{"compound": "amorphous In-Ga-O with In:Ga = 1:5", "system": "O atom (neighbours Ga at 1.95 Å (which has 5 O), Ga at 2.01 Å (6 O), In at 2.07 Å (5 O), Ga at 2.26 Å (4 O); 2.57 Å from the defect) at interstitial H (charge -1; as H on metal; nearest metals Ga at 1.6 Å, In at 2.1 Å, Ga at 3.0 Å, Ga at 3.0 Å and Ga at 3.3 Å)", "method": "HSE06 on r2SCAN geometries", "remark": "such values missed their lab check; a learned potential made the glass; usually not the lowest form at this charge", "NQCC C_Q for ¹⁷O [MHz]": 4.16, "electric-field-gradient (EFG) asymmetry η": 0.85}
{"compound": "non-crystalline In–Ga–Zn oxide with [In]:[Ga]:[Zn] = 2:3:1", "system": "O atom (bonded to 2 In and 1 Ga; 3.18 Å from the defect) at interstitial H (charge +1; as a hydroxyl; nearest metals Ga at 2.5 Å, In at 2.6 Å, In at 2.6 Å, In at 2.8 Å and Zn at 3.2 Å)", "method": "DFT-r2SCAN", "remark": "such values missed their lab check; a learned potential made the glass; includes a lasting rearrangement of the glass", "NQCC C_Q for ¹⁷O [MHz]": 5.36, "electric-field-gradient (EFG) asymmetry η": 0.28}
{"compound": "non-crystalline In–Ga–Zn oxide with [In]:[Ga]:[Zn] = 3:2:1", "system": "O atom (bonded to 1 In, 1 Ga and 1 Zn at 1.83 to 2.11 Å), quenched structure 8, no defects", "method": "HSE06 on r2SCAN geometries", "remark": "such values missed their lab check; a learned potential made the glass; the sign means little, as η is near 1", "NQCC C_Q for ¹⁷O [MHz]": 4.61}
{"compound": "amorphous In-Ga oxide (In:Ga = 2:1)", "system": "O atom (bonded to 4 In; 3.75 Å from the defect) at interstitial H (charge +1; as a hydroxyl; nearest metals In at 2.5 Å, Ga at 2.6 Å, In at 2.6 Å, Ga at 2.8 Å and In at 2.8 Å)", "method": "LAK on r2SCAN geometries", "remark": "such values missed their lab check; a learned potential made the glass", "NQCC C_Q for ¹⁷O [MHz]": 1.77}
{"compound": "melt-quenched amorphous InGaZnO4 (quench rate 3 K/ps)", "system": "O atom (bonded to 2 In, 1 Ga and 1 Zn; 2.74 Å from the defect) at an O vacancy holding one H (charge -1; as H on metal; the missing O was bonded to 1 In, 1 Ga and 1 Zn; nearest metals Ga at 1.6 Å, In at 1.9 Å, Zn at 1.9 Å, Ga at 3.2 Å and In at 3.5 Å)", "method": "LAK on r2SCAN geometries", "remark": "such values missed their lab check; a learned potential made the glass; metals trap two of the electrons, and in HSE06 such forms are almost never as stable as charge +1; includes a lasting rearrangement of the glass", "NQCC C_Q for ¹⁷O [MHz]": 2.17}
{"compound": "non-crystalline In–Ga–Zn oxide with [In]:[Ga]:[Zn] = 1:4:1", "system": "O atom (bonded to 3 Ga; 3.41 Å from the defect) at an O vacancy holding one H (charge +1; as H on metal; the missing O was bonded to 2 Ga and 1 Zn; nearest metals Zn at 1.6 Å, Ga at 1.7 Å, Ga at 3.1 Å, Ga at 3.1 Å and Ga at 3.3 Å)", "method": "LAK on r2SCAN geometries", "remark": "such values missed their lab check; a learned potential made the glass", "NQCC C_Q for ¹⁷O [MHz]": 4.95}
{"compound": "amorphous Ga-Zn-O with Ga:Zn = 5:1", "system": "O atom (bonded to 3 Ga; 3.44 Å from the defect) at an O vacancy (charge +2; the missing O was bonded to 2 Ga and 1 Zn; nearest metals Ga at 1.8 Å, Zn at 2.4 Å, Ga at 2.5 Å, Ga at 3.2 Å and Ga at 3.5 Å)", "method": "LAK on r2SCAN geometries", "remark": "such values missed their lab check; a learned potential made the glass", "NQCC C_Q for ¹⁷O [MHz]": 4.39}
{"compound": "amorphous In-Zn-O with In:Zn = 1:2", "system": "O atom (bonded to 3 In and 1 Zn; 3.29 Å from the defect) at an O vacancy holding one H (charge +1; as H on metal; the missing O was bonded to 1 In and 3 Zn; nearest metals Zn at 1.7 Å, In at 1.9 Å, Zn at 2.2 Å, Zn at 2.7 Å and In at 3.3 Å)", "method": "LAK on r2SCAN geometries", "remark": "such values missed their lab check; a learned potential made the glass", "NQCC C_Q for ¹⁷O [MHz]": -2.48}
{"compound": "non-crystalline In–Ga–Zn oxide with [In]:[Ga]:[Zn] = 1:3:6", "system": "O atom (bonded to 4 Zn; 3.11 Å from the defect) at interstitial H (charge -1; as H on metal; nearest metals Zn at 1.7 Å, Zn at 1.7 Å, Ga at 2.9 Å, Zn at 3.1 Å and Ga at 3.4 Å)", "method": "LAK on r2SCAN geometries", "remark": "such values missed their lab check; a learned potential made the glass; usually not the lowest form at this charge", "NQCC C_Q for ¹⁷O [MHz]": 2.26}
{"compound": "amorphous In-Ga-O with In:Ga = 1:2", "system": "O atom (bonded to 2 In and 2 Ga; 3.44 Å from the defect) at interstitial H (charge -1; as a hydroxyl; nearest metals Ga at 2.4 Å, In at 2.7 Å, Ga at 2.8 Å, Ga at 3.1 Å and Ga at 3.2 Å)", "method": "LAK on r2SCAN geometries", "remark": "such values missed their lab check; a learned potential made the glass; metals trap two of the electrons, and in HSE06 such forms are almost never as stable as charge +1; includes a lasting rearrangement of the glass", "NQCC C_Q for ¹⁷O [MHz]": -1.73}
{"compound": "non-crystalline In–Ga–Zn oxide with [In]:[Ga]:[Zn] = 1:1:4", "system": "O atom (bonded to 2 Ga and 2 Zn; 3.85 Å from the defect) at interstitial H (charge -1; as a hydroxyl; nearest metals Zn at 2.3 Å, Zn at 2.5 Å, Zn at 2.5 Å, Zn at 2.6 Å and Ga at 2.9 Å)", "method": "DFT-r2SCAN", "remark": "such values missed their lab check; a learned potential made the glass; it may ionize in a larger cell; metals trap two of the electrons, and in HSE06 such forms are almost never as stable as charge +1; includes a lasting rearrangement of the glass; the sign means little, as η is near 1", "NQCC C_Q for ¹⁷O [MHz]": 2.26, "electric-field-gradient (EFG) asymmetry η": 0.90}
{"compound": "non-crystalline In–Ga–Zn oxide with [In]:[Ga]:[Zn] = 3:1:2", "system": "O atom (bonded to 3 In and 1 Ga; 3.52 Å from the defect) at an O vacancy holding one H (charge -1; as H on metal; the missing O was bonded to 1 In, 1 Ga and 2 Zn; nearest metals Ga at 2.0 Å, Zn at 2.1 Å, Zn at 2.1 Å, In at 2.5 Å and Ga at 3.3 Å)", "method": "LAK on r2SCAN geometries", "remark": "such values missed their lab check; a learned potential made the glass; it may ionize in a larger cell; metals trap two of the electrons, and in HSE06 such forms are almost never as stable as charge +1", "NQCC C_Q for ¹⁷O [MHz]": -1.34}